First-principles data

compound & space group & system & functional & remark & result & measured \\
\hline
NaBiSe₂ (001) & Fd-3m & 9.1 Å thick & HSE06@PBE & - & IP 5.2 eV & - \\
Sn₃CdSeTe₃ & Pmmm & - & r²SCAN & - & density of states N(E) averaged over approximately E_F ± 0.4 eV 0.136 states/eV per atom & - \\
Au (gold) & Fm-3m & neutral N at an interstitial site, 27 atoms per supercell & LDA & - & density of states N(E) averaged over approximately E_F ± 0.4 eV 0.309 states/eV per atom & - \\
IrNi2Cu & Pmmm & - & PW91 & - & formation energy per atom 0.1 eV per atom & - \\
wurtzite ZnS & P63mc & - & PBEsol+D3(BJ) & - & calculated largest E_g near the Fermi energy 2.211 eV; calculated highest occupied to lowest unoccupied eigenvalue gap 2.211 eV & band gap = 3.91 eV (2H, 2 K, gap at Gamma) \\
InAlPSb & R3m & (11-20) surface, 8.5 Å film & r2SCAN+D3(BJ) & doubtful: it includes the strain energy of another functional's geometry & specific surface energy 0.8 J/m2 & - \\
Zr₃CN & R-3 & neutral antisite C on the N sublattice, pure-element reservoirs, 30-atom supercell & r2SCAN+D3(BJ)-ATM & - & formation energy 2.1 eV & - \\
LaMnSi2 & Cmcm & (001) surface, 6.0 Å film & PBEsol & - & magnetic moment per atom 0.6 μB/atom & - \\
Sr₄Hf₃ZrO₁₂ & P4/m & - & r²SCAN & - & CBM effective mass 0.66 m_e & - \\
RuPt2NiAl4 & Pmmm & - & PBE & - & formation energy per atom -0.8 eV per atom & - \\
CdZnS₂ (11-20) & R3m & 6.0 Å thick & PBE & - & specific surface energy 0.4 J/m2 & - \\
L12 Au₃Ag & Pm-3m & substitutional Cd impurity at the Ag site, 1-in-8 replacement & PBEsol & - & density of states N(E) averaged over approximately E_F ± 0.4 eV 0.298 states/eV per atom & - \\